Zn3CdTe4 (P-43m) | Stillinger-Weber (force field) | enthalpy of mixing ΔH_mix from the F4̄3m end members CdTe and ZnTe: 6.916 meV/atom
ordered Zn₀.₅Cd₀.₅Te (P4̄m2) | HSE06+D3(BJ) (remark: doubtful: it includes the strain energy of another functional's geometry) | enthalpy of mixing ΔH_mix from the F4̄3m end members CdTe and ZnTe: 9.341 meV/atom